Calculated properties

(101) orthorhombic NdIrGe surface (#62)
functional: r²SCAN
surface energy σ: 0.93 J m⁻²

Sc2TeS2 (P-3m1), (0001) surface
functional: r2SCAN+rVV10
surface energy σ: 0.41 J m⁻²